{"formula": "Σ5 (210)[001] symmetric tilt GB in CsCl-type NiAl with Cu on Al sites", "case": "solute coverage 1.36 atoms/nm²", "xc": "DFT (r2SCAN)", "minimum Cu-Ni internuclear distance [angstrom]": 2.50, "minimum Cu-Al internuclear distance [angstrom]": 2.75, "Bader charge of the Cu solute [e]": -0.18, "normal expansion relative to the clean grain boundary [angstrom]": -0.02}